First-principles data

1. V6RhCo [Pm-3], Ni incorporated on the Co sublattice, substitution level 1/4: AM05 (remark: doubtful: it includes the strain energy of another functional's geometry) substitutional energy 0.15 eV
2. Rb2MoOBr5 [I4mm], vanadium incorporated on the Mo sublattice, substitution level 1/4: WC net spin magnetic moment per cell 3 μB, largest atomic spin magnetic moment 0.801 μB
3. Ti4InGa [C2/m], (100) surface, 13.5 Å film: HSE06 (remark: doubtful: it includes the strain energy of another functional's geometry) surface formation energy 2.48 J m⁻²
4. Nb2MnSi2 [P4/mbm]: PBEsol (remark: not the ground state) volume per atom 14.4 Å3/atom
5. Cu2Au6In [Immm]: HISS theoretical band gap 0.00 eV
6. In4P2AsSb [Pm], neutral Sb-on-In antisite (site 7 of 8), 32-atom cell: PBEsol (remark: doubtful) net spin magnetic moment per cell 0.200 μB, largest atomic spin magnetic moment 0.028 μB
7. WTi3C4 [I4/mmm], Re incorporated on the W sublattice, substitution level 1/4: r²SCAN substitutional energy 0.92 eV
8. rock-salt ScAs, (001) surface, film 13.5 angstroms in thickness: PBEsol vacuum work function 4.36 eV
9. Fe2Pt2PdNi3 [P4mm], Li substituting for Ni (next to 4 Fe, 6 Ni and 2 Pd), 1 in 12: PBEsol mean density of states in a window of roughly ±0.4 eV centred on EF 0.937 states/eV per atom, spin polarization P close to the Fermi level -56.10 %, net spin magnetic moment per cell 35.68 μB, largest atomic spin magnetic moment 3.125 μB
10. Ba5Sb4 [Cmce], (001) surface, 13.5 Å film: PBEsol theoretical band gap 0.67 eV
11. BaAgBiTe3 [P21/m], (010) surface, 9.0 Å film: HISS VBM depth below vacuum 5.33 eV
12. TaSe2 [P-6m2], O incorporated on the Se sublattice (site 3 of 4), 3.12% O-doped: r2SCAN+D3(BJ) (remark: doubtful: the cells may differ in a second way, such as a distortion that only some of them made, so their differences needn't come from the stated change) mean density of states in a window of roughly ±0.4 eV centred on EF 0.590 states/eV per atom
13. HfPd2Au6 [C2/m]: PBEsol mean density of states in a window of roughly ±0.2 eV centred on EF 0.338 states/eV per atom
14. Mg7ZnO8 [Cm], S incorporated on the O sublattice (site 3 of 8), substitution level 1/32: r2SCAN+D3(BJ) (remark: doubtful: it includes the strain energy of another functional's geometry) substitutional energy 3.03 eV
15. MgYPd5As2 [P4/mmm]: MACE-MPA-0 (machine-learned potential) volume per atom 17.2 Å3/atom
16. VIr2Zn [P4/mmm], (110) surface, film 7.9 angstroms in thickness: HSEsol mean density of states in a window of roughly ±0.2 eV centred on EF 0.550 states/eV per atom
17. CsClF2 [C2/m]: PBEsol GH 3.01 GPa, Hill-averaged Young's modulus 8.25 GPa, ν_VRH 0.369, vL (polycrystal) 2.187 km/s, S-wave velocity of the polycrystalline material 0.995 km/s
18. Mg2InVO6 [R3], neutral vanadium vacancy defect, 40-atom supercell: PBEsol mean outward relaxation of the nearest neighbours around the defect 0.392 Å, displacement d_max of the most displaced host atom 0.419 Å
19. SrZn2InGa [I4mm]: r2SCAN+SOC mean density of states in a window of roughly ±0.4 eV centred on EF 0.340 states/eV per atom
20. KCuH2 [I-42d], Mg substituting for Cu, 1 in 8: SevenNet-l3i5 (machine-learned potential) substitutional energy 0.14 eV
21. MgHg2Te3 [Cc], (010) surface, film 20.6 angstroms in thickness: HISS theoretical band gap 1.63 eV
22. Nb3SnS6 [P6322], Ta incorporated on the Nb sublattice (site 2 of 2), substitution level 1/12: LDA (remark: doubtful: it includes the strain energy of another functional's geometry) substitutional energy 0.04 eV
23. Sb2SnTe3Se2 [P1]: MS-B86bl me* 0.72 m_e
24. ZrTeS4, freestanding sheet: TM CBM depth below vacuum 4.74 eV
25. Al3N2As [P3m1], neutral N vacancy defect (site 1 of 4), 48-atom supercell: HSE06 mean density of states in a window of roughly ±0.4 eV centred on EF 0.104 states/eV per atom
26. NbTi3O8 [Pmm2]: LDA mean density of states in a window of roughly ±0.4 eV centred on EF 0.497 states/eV per atom
27. Hf2Pt2InSb [I-42d]: PET-OMat-S+D3(BJ) (machine-learned potential) formation energy from the elements -0.88 eV/atom
28. NiAu2Zn2 [C2/m], (001) surface, film 15.9 angstroms in thickness: PBEsol surface formation energy 0.94 J m⁻²
29. YSc2PtGa3Ge2 [Amm2], (010) surface, film 11.9 angstroms in thickness: HSE06 vacuum work function 3.55 eV
30. CsLiZrF6 [P312], neutral Li interstitial, 27-site supercell, all Δμ = 0 relative to the elemental phases: r²SCAN E_f 0.40 eV
31. Zr6CoIn2 [P-62m], Ta incorporated on the Zr sublattice (13-fold site), substitution level 1/18: PBEsol substitutional energy 0.93 eV
32. La4Bi3Te [I4/mmm], Ge substituting for Bi (site 1 of 2), 1 in 12: r2SCAN+rVV10 mean density of states in a window of roughly ±0.4 eV centred on EF 0.286 states/eV per atom